crystal	space group	case	functional	remark	result
Zn5Cd3Te8	Pmm2	Bi-on-Te substitution (BiTe) (site 5 of 6), 1 in 16	TM	-	computed electronic gap between occupied and empty levels 0.000 eV
rock-salt MgSe	Fm-3m	Te-on-Mg substitution (TeMg), 1 in 27	AM05	-	computed electronic gap between occupied and empty levels 0.656 eV
NiTl2OsO6	Fm-3m	neutral O vacancy, 40-atom cell	HSE06	not the ground state; doubtful: the moment doesn't fit the electron count, so bands are partly filled on this k-mesh	computed electronic gap between occupied and empty levels 0.000 eV; total spin magnetic moment of the cell 7.5 Bohr magnetons; largest local magnetic moment (spin contribution) 1.775 Bohr magnetons
WBaO4	C2/c	Zn-on-W substitution (ZnW), 1 in 4	r2SCAN+rVV10	-	computed electronic gap between occupied and empty levels 1.280 eV